optB88-vdW//rev-vdW-DF2 gives the reaction MoCp(CO)2* → MoCp(CO)* + CO* on Mo(110) (remark: the same calculation in rev-vdW-DF2 missed its lab check) a reaction barrier measured from the adsorbed reactant of 0.90 eV.

optB88-vdW//rev-vdW-DF2 predicts that the reaction cyclo[C(CH2CH3)CH2CH2CH2CH]* → cyclo[C(CH2CH3)CH2CH2CHCH]* + H* on Ru(10-15) (remark: the same calculation in rev-vdW-DF2 missed its lab check) has a reaction barrier measured from the adsorbed reactant of 0.25 eV and an apparent activation energy relative to the gas-phase reactant of -1.85 eV.